First-principles data

Ag2ZnCdInGa (space group Pm), 1 + 1 superlattice by MACE-MPA-0 (machine-learned potential) (remark: doubtful: it relaxed to a cell whose proportions differ from the given one's by over 8%) -> formation energy 0.02 eV per atom